Simulation summary

Sr4In2N [I41/amd], In and Sr on each other's sites, charge: 0 | r²SCAN | formation energy of a pair of neighbouring anti-site defects 2.50 eV
Fe6Ge5 [C2/m], iron–germanium anti-site defect pair, charge: 0 | r²SCAN | formation energy of a pair of neighbouring anti-site defects 0.72 eV